Task: estimate the r2SCAN+rVV10 result for Ba2Sr2ZnTiSb2O12 (R-3).
Answer: density ρ 6.44 g cm⁻³, energy above the lowest-energy combination of other phases 3 meV atom⁻¹ and cohesive energy 5.42 eV/atom

Q: What does DFT-r2SCAN give for Zn2ZrTi3O10 (Pbcm)?
A: The density ρ is 4.56 g cm⁻³ and the cohesive energy is 6.14 eV/atom.

Q: What does r2SCAN+rVV10 give for CdIn2GeN4 (P-42m)?
A: The density ρ is 6.89 g cm⁻³, the energy above the lowest-energy combination of other phases is 71 meV atom⁻¹ and the cohesive energy is 3.82 eV/atom.

Q: What does r2SCAN+U give for Ba2Sr2Ni8CrV7O32 (P1)?
A: The density ρ is 4.89 g cm⁻³ and the energy above the lowest-energy combination of other phases is 12 meV atom⁻¹.

Task: estimate the DFT-r2SCAN result for K2ZnZrSeS3 (Cm).
Answer: density ρ 3.51 g cm⁻³, energy above the lowest-energy combination of other phases 30 meV atom⁻¹ and cohesive energy 4.01 eV/atom

Q: What does DFT-r2SCAN give for PrPt (Pnma)?
A: The density ρ is 11.33 g cm⁻³, the energy above the lowest-energy combination of other phases is -92 meV atom⁻¹ and the total density of states (TDOS) at EF is 0.54 per eV per atom.

Task: estimate the DFT-r2SCAN result for Cu2CdSnSe3S (Cm).
Answer: density ρ 5.51 g cm⁻³, energy above the lowest-energy combination of other phases 13 meV atom⁻¹ and cohesive energy 3.30 eV/atom

Q: What does DFT-r2SCAN give for Lu3Ru2Ge3 (Cmcm)?
A: The density ρ is 10.36 g cm⁻³, the energy above the lowest-energy combination of other phases is -4 meV atom⁻¹, the cohesive energy is 5.48 eV/atom and the total density of states (TDOS) at EF is 0.33 per eV per atom.

Q: What does r2SCAN+rVV10 give for KNaSr3Ir8Si8 (P4/nmm)?
A: The density ρ is 8.83 g cm⁻³, the energy above the lowest-energy combination of other phases is 19 meV atom⁻¹, the cohesive energy is 5.91 eV/atom and the total density of states (TDOS) at EF is 0.28 per eV per atom.

Q: What does DFT-r2SCAN give for La5Ni2Si3 (Pm)?
A: The density ρ is 6.03 g cm⁻³, the energy above the lowest-energy combination of other phases is 5 meV atom⁻¹, the cohesive energy is 4.95 eV/atom and the total density of states (TDOS) at EF is 0.57 per eV per atom.

Q: What does DFT-r2SCAN give for Sr2Dy2Cu4Mg2S9 (C2/m)?
A: The density ρ is 4.81 g cm⁻³, the energy above the lowest-energy combination of other phases is 61 meV atom⁻¹ and the total density of states (TDOS) at EF is 0.04 per eV per atom.

Task: estimate the DFT-r2SCAN result for Ti5Nb4Pt6B18 (R-3m).
Answer: density ρ 9.69 g cm⁻³, energy above the lowest-energy combination of other phases 76 meV atom⁻¹, cohesive energy 6.68 eV/atom and total density of states (TDOS) at EF 0.30 per eV per atom

Task: estimate the DFT-r2SCAN result for La2Mg2Zn2HfWO12 (P2/c).
Answer: density ρ 7.08 g cm⁻³, energy above the lowest-energy combination of other phases 59 meV atom⁻¹ and cohesive energy 6.04 eV/atom

Q: What does DFT-r2SCAN give for double perovskite LiSr2OsO6?
A: The density ρ is 6.45 g cm⁻³, the energy above the lowest-energy combination of other phases is -45 meV atom⁻¹ and the cohesive energy is 5.25 eV/atom.

Task: estimate the DFT-r2SCAN result for Ta4TlTe2 (I4/mmm).
Answer: density ρ 11.42 g cm⁻³, cohesive energy 5.68 eV/atom and total density of states (TDOS) at EF 0.586 per eV per atom

Q: What does r2SCAN+rVV10 give for CsLa2AgTe4 (Cmcm)?
A: The density ρ is 5.74 g cm⁻³, the energy above the lowest-energy combination of other phases is 1 meV atom⁻¹ and the cohesive energy is 4.30 eV/atom.

Task: estimate the DFT-r2SCAN result for CsY2Zr2N5 (R-3m).
Answer: density ρ 6.12 g cm⁻³ and cohesive energy 6.07 eV/atom

Task: estimate the DFT-r2SCAN result for SrCaO(O2) (P4/nmm).
Answer: density ρ 4.16 g cm⁻³, energy above the lowest-energy combination of other phases 49 meV atom⁻¹ and cohesive energy 4.98 eV/atom

Task: estimate the r2SCAN+rVV10 result for CsTlBr4 (P21/c).
Answer: density ρ 4.95 g cm⁻³, energy above the lowest-energy combination of other phases 8 meV atom⁻¹ and cohesive energy 2.63 eV/atom

Task: estimate the DFT-r2SCAN result for Ti3TaO3N (Amm2).
Answer: density ρ 7.63 g cm⁻³, energy above the lowest-energy combination of other phases 47 meV atom⁻¹, cohesive energy 6.85 eV/atom and total density of states (TDOS) at EF 0.10 per eV per atom

Task: estimate the DFT-r2SCAN result for Ba4CuAsS3 (P63/mmc).
Answer: density ρ 4.76 g cm⁻³, energy above the lowest-energy combination of other phases 10 meV atom⁻¹ and cohesive energy 4.55 eV/atom

Q: What does DFT-r2SCAN give for CuSbTe (I41md)?
A: The density ρ is 6.08 g cm⁻³, the cohesive energy is 2.88 eV/atom and the total density of states (TDOS) at EF is 0.246 per eV per atom.

Task: estimate the DFT-r2SCAN result for Na4Li5Mg6GaSb8O32 (I-4).
Answer: density ρ 4.59 g cm⁻³ and cohesive energy 4.49 eV/atom

Q: What does DFT-r2SCAN give for Sr3MoO6 (R-3)?
A: The density ρ is 4.74 g cm⁻³, the energy above the lowest-energy combination of other phases is 27 meV atom⁻¹ and the cohesive energy is 5.64 eV/atom.